We ran harmonic transition-state theory on RPBE//rev-vdW-DF2 on CHCHO(a) → C$_2$H$_2$(a) + O(a) on the Co(0001) facet and found that its lg(k$_{fwd}$/s⁻¹) at 200 °C is 5.2, its lg(k$_{fwd}$/s⁻¹) at 300 °C is 6.6, its lg(k$_{fwd}$/s⁻¹) at 400 °C is 7.6 and its log10 k$_b$ (s⁻¹ per site, unit coverages) at 300 °C is -1.7. We ran harmonic transition-state theory on rev-vdW-DF2 on C$_2$H$_6$(a) → C$_2$H$_5$(a) + H(a) on the Mo(110) facet (remark: this method missed its lab check on barriers) and found that its lg(k$_{fwd}$/s⁻¹) at 200 °C is 6.2, its lg(k$_{fwd}$/s⁻¹) at 300 °C is 7.2, its lg(k$_{fwd}$/s⁻¹) at 400 °C is 7.9, its log10 k$_b$ (s⁻¹ per site, unit coverages) at 300 °C is 1.6 and its log10 of the reactive uptake coefficient per gas-surface collision at T = 300 °C is -4.8. When the reaction CH3C(C)CH2* → CH3C(C)CH* + H* on Al-terminated γ-TiAl(110) is calculated with harmonic transition-state theory on RPBE//rev-vdW-DF2, the lg(k$_{fwd}$/s⁻¹) at 200 °C is 4.3, the lg(k$_{fwd}$/s⁻¹) at 300 °C is 5.8, the lg(k$_{fwd}$/s⁻¹) at 400 °C is 6.8 and the log10 k$_b$ (s⁻¹ per site, unit coverages) at 300 °C is 3.1. When CH$_2$CO(a) → CH$_2$C(a) + O(a) on the Ru(0001) facet is calculated with harmonic transition-state theory on RPBE//rev-vdW-DF2, the lg(k$_{fwd}$/s⁻¹) at 200 °C is 2.0, the lg(k$_{fwd}$/s⁻¹) at 300 °C is 3.9, the lg(k$_{fwd}$/s⁻¹) at 400 °C is 5.3, the log10 k$_b$ (s⁻¹ per site, unit coverages) at 300 °C is -4.5 and the log10 of the reactive uptake coefficient per gas-surface collision at T = 300 °C is -4.6. We ran harmonic transition-state theory on rev-vdW-DF2 on BHF(a) → BH(a) + F(a) on the Rh(211) facet (remark: this method missed its lab check on barriers; a lower path, on which other bonds change too, may exist) and found that its lg(k$_{fwd}$/s⁻¹) at 200 °C is 2.9, its lg(k$_{fwd}$/s⁻¹) at 300 °C is 4.5, its lg(k$_{fwd}$/s⁻¹) at 400 °C is 5.6 and its log10 k$_b$ (s⁻¹ per site, unit coverages) at 300 °C is 1.3. We ran harmonic transition-state theory on optB88-vdW//rev-vdW-DF2 on the reaction Ir(EtCp)(cod)* → Ir(cod)* + (EtCp)* on Ir(111) precovered with 1.2 (EtCp) per nm² (1.61 nm² cell, cod: 1,5-cyclooctadiene) (remark: the same calculation in rev-vdW-DF2 missed its lab check on clean surfaces' barriers; the barrier may be too high, as the path starts above the reactants' lowest state; the saddle is mainly another motion than the bond's breaking; may be too fast, as any rise to the separated fragments isn't counted) and found that its lg(k$_{fwd}$/s⁻¹) at 200 °C is -0.8, its lg(k$_{fwd}$/s⁻¹) at 300 °C is 1.6 and its lg(k$_{fwd}$/s⁻¹) at 400 °C is 3.2. When cleavage of hydrogen from surface-bound CH$_3$CHCH$_2$, with CH$_3$CHCH and H both staying adsorbed, on TaSi$_2$(10-12) terminated by silicon is calculated with harmonic transition-state theory on r2SCAN+rVV10//rev-vdW-DF2 (remark: the same calculation in rev-vdW-DF2 missed its lab check on barriers), the lg(k$_{fwd}$/s⁻¹) at 200 °C is 5.6, the lg(k$_{fwd}$/s⁻¹) at 300 °C is 7.0, the lg(k$_{fwd}$/s⁻¹) at 400 °C is 7.9, the log10 k$_b$ (s⁻¹ per site, unit coverages) at 300 °C is 4.4 and the log10 of the reactive uptake coefficient per gas-surface collision at T = 300 °C is -0.7. When the loss of one Br ligand from Al(N(CH$_3$)$_2$)Br$_2$* to form Al(N(CH$_3$)$_2$)Br* and Br* on Al$_3$Ta(110) with Al termination is calculated with harmonic transition-state theory on RPBE//rev-vdW-DF2, the lg(k$_{fwd}$/s⁻¹) at 200 °C is 8.0, the lg(k$_{fwd}$/s⁻¹) at 300 °C is 8.8, the lg(k$_{fwd}$/s⁻¹) at 400 °C is 9.4, the log10 k$_b$ (s⁻¹ per site, unit coverages) at 300 °C is 10.3 and the log10 of the reactive uptake coefficient per gas-surface collision at T = 300 °C is 0.0. When SiH$_2$(a) → SiH(a) + H(a) on the Cu(111) facet is calculated with harmonic transition-state theory on RPBE//rev-vdW-DF2, the lg(k$_{fwd}$/s⁻¹) at 200 °C is 11.0, the lg(k$_{fwd}$/s⁻¹) at 300 °C is 11.4, the lg(k$_{fwd}$/s⁻¹) at 400 °C is 11.7 and the log10 k$_b$ (s⁻¹ per site, unit coverages) at 300 °C is 11.0. When surface decomposition of HCO* to CO* + H* on the Al termination of θ-CuAl$_2$(001) is calculated with harmonic transition-state theory on RPBE//rev-vdW-DF2, the lg(k$_{fwd}$/s⁻¹) at 200 °C is 0.3, the lg(k$_{fwd}$/s⁻¹) at 300 °C is 2.6, the lg(k$_{fwd}$/s⁻¹) at 400 °C is 4.3 and the log10 k$_b$ (s⁻¹ per site, unit coverages) at 300 °C is 13.1. We ran harmonic transition-state theory on RPBE//rev-vdW-DF2 on SiF$_2$I* ⟶ SiFI* + F* at the Si-terminated (011) facet of IrSi (lattice constants b < a < c) and found that its lg(k$_{fwd}$/s⁻¹) at 200 °C is 7.3, its lg(k$_{fwd}$/s⁻¹) at 300 °C is 8.2, its lg(k$_{fwd}$/s⁻¹) at 400 °C is 8.8 and its log10 k$_b$ (s⁻¹ per site, unit coverages) at 300 °C is 3.3. We ran harmonic transition-state theory on optB88-vdW//rev-vdW-DF2 on the reaction Ni(PF3)4* → Ni(PF3)3* + PF3* on Al/Ni-terminated NiAl(110) precovered with 12.2 Al per nm² (1.64 nm² cell) (remark: the same calculation in rev-vdW-DF2 missed its lab check on clean surfaces' barriers; may be too fast, as any rise to the separated fragments isn't counted) and found that its lg(k$_{fwd}$/s⁻¹) at 200 °C is 3.1, its lg(k$_{fwd}$/s⁻¹) at 300 °C is 4.8, its lg(k$_{fwd}$/s⁻¹) at 400 °C is 6.0 and its log10 of the reactive uptake coefficient per gas-surface collision at T = 300 °C is -7.4. We ran harmonic transition-state theory on optB88-vdW//rev-vdW-DF2 on cleavage of chlorine from surface-bound SiCl$_3$N(CH$_3$)$_2$, with SiCl$_2$N(CH$_3$)$_2$ and Cl both staying adsorbed, on NbSi$_2$(10-12) terminated by silicon (remark: the same calculation in rev-vdW-DF2 missed its lab check on barriers) and found that its lg(k$_{fwd}$/s⁻¹) at 200 °C is 5.1, its lg(k$_{fwd}$/s⁻¹) at 300 °C is 6.2, its lg(k$_{fwd}$/s⁻¹) at 400 °C is 7.0, its log10 k$_b$ (s⁻¹ per site, unit coverages) at 300 °C is -4.7 and its log10 of the reactive uptake coefficient per gas-surface collision at T = 300 °C is -4.7. When the reaction cyclo[CH(SiH2)CHCHCHCH]* → (Cp)* + SiH2* on Ni/Si-terminated NiSi(111) is calculated with harmonic transition-state theory on optB88-vdW//rev-vdW-DF2 (remark: the same calculation in rev-vdW-DF2 missed its lab check on barriers; further bonds break past the saddle), the lg(k$_{fwd}$/s⁻¹) at 200 °C is 9.6, the lg(k$_{fwd}$/s⁻¹) at 300 °C is 10.3, the lg(k$_{fwd}$/s⁻¹) at 400 °C is 10.8 and the log10 k$_b$ (s⁻¹ per site, unit coverages) at 300 °C is 6.4. When the reaction Ni(iPr-amd)2* + H* → Ni(iPr-amd)* + HiPr-amd* on Ni-terminated δ-Ni2Si(100) (axes b < a < c) (HiPr-amd: N,N'-diisopropylacetamidine, iPr-amd: N,N'-diisopropylacetamidinate) is calculated with harmonic transition-state theory on optB88-vdW//rev-vdW-DF2 (remark: the same calculation in rev-vdW-DF2 missed its lab check on barriers; only an estimate, as no saddle converged), the log10 k$_{fwd}$ (s⁻¹ per site, unit coverages) at 200 °C is -0.6, the log10 k$_{fwd}$ (s⁻¹ per site, unit coverages) at 300 °C is 1.9, the log10 k$_{fwd}$ (s⁻¹ per site, unit coverages) at 400 °C is 3.7 and the log10 k$_b$ (s⁻¹ per site, unit coverages) at 300 °C is -11.8. We ran harmonic transition-state theory on RPBE//rev-vdW-DF2 on the reaction Ir(acac)(CO)2* + H* → Ir(CO)2* + Hacac* on Al/Ir-terminated IrAl(110) (Hacac: acetylacetone (enol), acac: acetylacetonate) (remark: the saddle is only one stage's, and another may be higher; DFT didn't follow the whole path) and found that its log10 k$_{fwd}$ (s⁻¹ per site, unit coverages) at 200 °C is -8.0, its log10 k$_{fwd}$ (s⁻¹ per site, unit coverages) at 300 °C is -4.5, its log10 k$_{fwd}$ (s⁻¹ per site, unit coverages) at 400 °C is -2.1 and its log10 k$_b$ (s⁻¹ per site, unit coverages) at 300 °C is -0.1. We ran harmonic transition-state theory on optB88-vdW//rev-vdW-DF2 on the reaction Co(EtCp)* → Co* + (EtCp)* on Si-terminated CoSi2(111) (remark: the same calculation in rev-vdW-DF2 missed its lab check on barriers; no saddle was found on the path) and found that its lg(k$_{fwd}$/s⁻¹) at 200 °C is -0.8, its lg(k$_{fwd}$/s⁻¹) at 300 °C is 1.8, its lg(k$_{fwd}$/s⁻¹) at 400 °C is 3.7 and its log10 k$_b$ (s⁻¹ per site, unit coverages) at 300 °C is 10.9. When the dissociation of adsorbed CHCHCHCHCH into adsorbed CHCHCCHCH and adsorbed H on the Si-terminated (021) surface of C49-TiSi$_2$ (indexed with a < c < b) is calculated with harmonic transition-state theory on rev-vdW-DF2 (remark: this method missed its lab check on barriers; the barrier may be too low, as DFT didn't follow the whole path), the lg(k$_{fwd}$/s⁻¹) at 200 °C is 11.8, the lg(k$_{fwd}$/s⁻¹) at 300 °C is 12.0, the lg(k$_{fwd}$/s⁻¹) at 400 °C is 12.1 and the log10 k$_b$ (s⁻¹ per site, unit coverages) at 300 °C is 2.9. When the reaction Ni(Cp)* + H* → Ni* + CpH* on Si-terminated NiSi2(111) is calculated with harmonic transition-state theory on optB88-vdW//rev-vdW-DF2 (remark: the same calculation in rev-vdW-DF2 missed its lab check on barriers; the saddle is only one stage's, and another may be higher; DFT didn't follow the whole path), the log10 k$_{fwd}$ (s⁻¹ per site, unit coverages) at 200 °C is -2.9, the log10 k$_{fwd}$ (s⁻¹ per site, unit coverages) at 300 °C is -0.3, the log10 k$_{fwd}$ (s⁻¹ per site, unit coverages) at 400 °C is 1.5 and the log10 k$_b$ (s⁻¹ per site, unit coverages) at 300 °C is 0.9. We ran harmonic transition-state theory on optB88-vdW//rev-vdW-DF2 on the reaction N2H4* + O* → NH2NH* + OH* on W(110) (remark: the same calculation in rev-vdW-DF2 missed its lab check on barriers; the barrier may be too low, as DFT didn't follow the whole path) and found that its log10 k$_{fwd}$ (s⁻¹ per site, unit coverages) at 200 °C is 7.5, its log10 k$_{fwd}$ (s⁻¹ per site, unit coverages) at 300 °C is 8.4, its log10 k$_{fwd}$ (s⁻¹ per site, unit coverages) at 400 °C is 9.0 and its log10 k$_b$ (s⁻¹ per site, unit coverages) at 300 °C is 8.1. When the reaction Ru(dmbd)* → Ru(CH3C(CH)C(CH2)CH3)* + H* on Ru/Si-terminated CsCl-type RuSi(110) (dmbd: 2,3-dimethylbutadiene) is calculated with harmonic transition-state theory on optB88-vdW//rev-vdW-DF2 (remark: the same calculation in rev-vdW-DF2 missed its lab check on barriers), the lg(k$_{fwd}$/s⁻¹) at 200 °C is 1.7, the lg(k$_{fwd}$/s⁻¹) at 300 °C is 3.7, the lg(k$_{fwd}$/s⁻¹) at 400 °C is 5.1 and the log10 k$_b$ (s⁻¹ per site, unit coverages) at 300 °C is 8.5. When bond cleavage in Ta(NH$_3$)Cl* yielding Ta(NH$_3$)* + Cl* on ε-TaN(10-11) terminated by N atoms is calculated with harmonic transition-state theory on r2SCAN+rVV10//rev-vdW-DF2 (remark: the same calculation in rev-vdW-DF2 missed its lab check on barriers), the lg(k$_{fwd}$/s⁻¹) at 200 °C is 6.1, the lg(k$_{fwd}$/s⁻¹) at 300 °C is 7.2, the lg(k$_{fwd}$/s⁻¹) at 400 °C is 8.0 and the log10 k$_b$ (s⁻¹ per site, unit coverages) at 300 °C is 8.4. We ran harmonic transition-state theory on r2SCAN+rVV10//rev-vdW-DF2 on the reaction Ru(OH)* → Ru* + OH* on Al-terminated RuAl(100) (remark: the same calculation in rev-vdW-DF2 missed its lab check on barriers) and found that its lg(k$_{fwd}$/s⁻¹) at 200 °C is 9.0, its lg(k$_{fwd}$/s⁻¹) at 300 °C is 9.5, its lg(k$_{fwd}$/s⁻¹) at 400 °C is 9.8 and its log10 k$_b$ (s⁻¹ per site, unit coverages) at 300 °C is 7.1. We ran harmonic transition-state theory on optB88-vdW//rev-vdW-DF2 on acetylacetonate release SiCl$_2$OC(CH$_3$)(CHC(CH$_3$)(O))* → acac* + SiCl$_2$* on mixed Co/Si-terminated CoSi(100) (acac: acetylacetonate) (remark: the same calculation in rev-vdW-DF2 missed its lab check on barriers) and found that its lg(k$_{fwd}$/s⁻¹) at 200 °C is 5.4, its lg(k$_{fwd}$/s⁻¹) at 300 °C is 7.0, its lg(k$_{fwd}$/s⁻¹) at 400 °C is 8.0 and its log10 k$_b$ (s⁻¹ per site, unit coverages) at 300 °C is 13.1. We ran harmonic transition-state theory on optB88-vdW//rev-vdW-DF2 on the Hf(HCl)(NH$_2$)Cl$_3$* fragmentation step giving Hf(NH$_2$)Cl$_3$* + HCl* on a HfN(100) slab with an Hf/N mixed termination (remark: the same calculation in rev-vdW-DF2 missed its lab check on barriers; the program warned about an electronic state; freeing the products takes more than this barrier; a reactant or product has no intact minimum) and found that its lg(k$_{fwd}$/s⁻¹) at 200 °C is 10.1, its lg(k$_{fwd}$/s⁻¹) at 300 °C is 10.5 and its lg(k$_{fwd}$/s⁻¹) at 400 °C is 10.7. When SiClN(CH$_3$)$_2$* dissociation to N(CH$_3$)$_2$* + SiCl* on Si-terminated MoSi$_2$(112) (tetragonal phase) is calculated with harmonic transition-state theory on RPBE//rev-vdW-DF2, the lg(k$_{fwd}$/s⁻¹) at 200 °C is 12.1, the lg(k$_{fwd}$/s⁻¹) at 300 °C is 12.3 and the lg(k$_{fwd}$/s⁻¹) at 400 °C is 12.4. We ran harmonic transition-state theory on r2SCAN+rVV10//rev-vdW-DF2 on the reaction NiO(Me-amd)* → NiO* + Me-amd* on Ni(111) (Me-amd: N,N'-dimethylacetamidinate) (remark: the same calculation in rev-vdW-DF2 missed its lab check on barriers) and found that its lg(k$_{fwd}$/s⁻¹) at 200 °C is 6.1, its lg(k$_{fwd}$/s⁻¹) at 300 °C is 7.4, its lg(k$_{fwd}$/s⁻¹) at 400 °C is 8.3 and its log10 k$_b$ (s⁻¹ per site, unit coverages) at 300 °C is 11.0. When the reaction MoO2(NH2)Br2* → MoO2Br2* + NH2* on Mo/N-terminated β-Mo2N(001) is calculated with harmonic transition-state theory on RPBE//rev-vdW-DF2 (remark: further bonds break past the saddle), the lg(k$_{fwd}$/s⁻¹) at 200 °C is 6.9, the lg(k$_{fwd}$/s⁻¹) at 300 °C is 7.9, the lg(k$_{fwd}$/s⁻¹) at 400 °C is 8.7 and the log10 k$_b$ (s⁻¹ per site, unit coverages) at 300 °C is 4.6. We ran harmonic transition-state theory on r2SCAN+rVV10//rev-vdW-DF2 on the AlH(CH$_3$)* fragmentation step giving AlH* + CH$_3$* on a CoAl(110) slab with an Al/Co mixed termination (remark: the same calculation in rev-vdW-DF2 missed its lab check on barriers; the slab's lower magnetic state isn't used) and found that its lg(k$_{fwd}$/s⁻¹) at 200 °C is -6.8, its lg(k$_{fwd}$/s⁻¹) at 300 °C is -3.5, its lg(k$_{fwd}$/s⁻¹) at 400 °C is -1.1 and its log10 k$_b$ (s⁻¹ per site, unit coverages) at 300 °C is 3.3.